Calculated properties

Formula  Symmetry  System  Theory  Theoretical energy gap [eV]
Cu6 Pt1(10-11) surface  R-3  12.9 Å thick  HSEsol  0.00
Mo1 V1(001) surface  P4/nmm  12.2 Å thick  r2SCAN+D3(BJ)+SOC  0.00
LaFeSnN  P4/nmm  -  HSE06  0.00
BaPdGe2  R-3m  (11-20) surface, 6.4 Å film  PBEsol  0.00